With MACE-MPA-0 (machine-learned potential), we obtain for orthorhombic Yb₂Ni₄AsP₃ [Amm2, orthorhombic] a volume per atom of 14.6 Å³ per atom.